Calculated properties

According to rev-vdW-DF2//r2SCAN+rVV10, the reaction Zr* + 4 F* + H2(g) → ZrHF3(g) + HF(g) at the added Zr atom (originally bonded to 6 F) on β-ZrF4(100) with one ZrF4 adunit (1.54 nm² cell) (remark: r2SCAN+rVV10 missed its lab check on which materials etch) has an overall reaction energy per atom removed of 3.54 eV.

At the DFT-PBEsol level, gallium sesquioxide (Ga2O3) (space group R-3c, no. 167) (corundum-type structure, in tension along [10-10], other stresses relaxed) shows a true tensile stress (at 12.5% tensile strain) of 15.9 GPa.

At the DFT (LDA) level, a bilayer of α-In2Se3-type In2Te3 (fourfold side down) midway between AbBcA BaAcB and AbBcA CbBaC stacking (sites lettered from the bottom, anions in capitals) (remark: not checked against measurements; rough, as the gap is nearly or fully closed; a layer's own planes slip at some shifts, so it may keep its form only by symmetry) shows an energy relative to AbBcA BaAcB stacking of 28.32 meV per unit cell, an interlayer spacing between the facing atomic planes of 3.156 Å and an electrostatic potential step (vacuum above minus below) of -1458.4 mV.

According to HSE06 ΔSCF on r2SCAN+rVV10 geometries, a C atom (bonded to 3 H and Al; C-Al 1.98 Å) of intact adsorbed AlMe2Cl on (10-10) surface of β-Si3N4 with NH2 and NH coverages of 4.5 and 4.5 nm⁻² (coverage 0.76 per nm²) (remark: not checked against measurements) has a core-level C 1s binding-energy shift (relative to C bonded to 3 H and Al in gaseous AlMe2Cl) of -2.15 eV.

At the r2SCAN+rVV10 level, the etch step (*Si)(*SiH)SiI2 → the surface without it + SiI2(g) (SiI2 leaving; once the site has reacted with 1 HI) on H/Si(110) at a coverage of one H on every top-layer Si atom (1.25 nm² cell) (remark: this method missed its lab check on barriers) shows an activation barrier of 1.23 eV and a reverse barrier (from the adsorbed products) of 0.88 eV.

According to r2SCAN+rVV10 on rescaled PBEsol geometries, the solute Ga on the (110) surface of molybdenum (Mo) (space group Im-3m, no. 229) (unreconstructed, with the step along [1-11], on the vicinal (5 4 -1) surface with terraces 11.5 Å wide, one Ga per 8.1 Å of step) (remark: this method missed its lab check) has a binding energy to the step (from its best terrace site to its best step site, positive if it gathers at steps) of 0.23 eV, a change in the step energy per length (on moving the Ga from the terrace to the step) of -28 meV/Å, a log10 of the ratio of its best step site's occupancy to its best terrace site's (dilute Boltzmann estimate at 25 °C) of 3.9, a log10 of the ratio of its best step site's occupancy to its best terrace site's (dilute Boltzmann estimate at 200 °C) of 2.5 and a log10 of the ratio of its best step site's occupancy to its best terrace site's (dilute Boltzmann estimate at 400 °C) of 1.7.

According to PBEsol on rescaled r2SCAN geometries, an excess boron atom in a-TiSi (in one cell, at the highest saddle of the easiest endless path, with nearby atoms Si 1.97, Si 1.98, Ti 2.14, Ti 2.15, Ti 2.45 Å away, without zero-point energy) (remark: not checked against measurements; for H in metallic glasses such barriers are mostly above the measured ones; a learned potential made the glass) has an activation energy of permeation (per atom, from α-rhombohedral B) of 1.24 eV and an activation energy of diffusion of 2.14 eV.

According to r2SCAN+rVV10, the band of the symmetric Ge-O stretch of OH bonded to Ge (one mode per cell) at the reacting site before the step Ge-O-H* + Hf(NMe2)4 → Ge-O-Hf(NMe2)3* + HNMe2 (earlier: GeCl4 binds at O-H and loses Cl as HCl, then H2O replaces the grafted group's Cl with OH, releasing HCl (three times)) on α-cristobalite SiO2(101) surface with 4.9 single silanol groups per nm² (1.6 nm² cell) has a mean length of the stretching bonds of 1.766 Å and a Cartesian force constant between the bond's two atoms (along the bond) of 21.7 eV/Å².

At the RPBE on rescaled r2SCAN geometries level, a free-standing 0.36 nm thick (101) film of Ru-Al compound Ru2Al3 (space group I4/mmm, no. 139) (6 atomic layers, both faces Al-terminated and cut 0.58 Å above the next Al layer, 300 K, current along [1-1-1]) (remark: not checked against measurements; partly reconstructed from the ideal cut) shows a ballistic conductance per width of 1.58 G₀/nm, a ballistic conductance per cross-sectional area of 0.334 ×10¹⁵ S/m², a ratio to the bulk's ballistic conductance per area of 1.04 and a ratio to the bulk's conductivity (at the same constant relaxation time) of 0.721.

At the CCSD(T)//ωB97X-D3(BJ) level, the gas-phase formation of Pt(HCOO)F5 and HF from PtF6 and HCOOH by protonolysis (remark: the same calculation in ωB97M-V missed its lab check on transition metals' reaction enthalpies; strong spin-orbit coupling is left out) shows a reaction enthalpy at 298 K of -86.3 kJ/mol.

At the RPBE//rev-vdW-DF2 level, the reaction AlH3(N(CH3)3)* → AlH3* + N(CH3)3* on Al/Ni-terminated NiAl(110) precovered with 3.0 Me-amd per nm² (1.64 nm² cell, Me-amd: N,N'-dimethylacetamidinate) (remark: getting through the layer probably has a higher barrier) shows an energy of the transition state relative to the gas-phase reactant of 2.81 eV.

At the binary-encounter-Bethe (BEB) theory on G0W0 levels//ωB97X-D3(BJ) level, gaseous AsEt (name: ethylarsenic) (remark: not checked against measurements) shows an electron energy at the peak of the ionization cross section of 62 eV.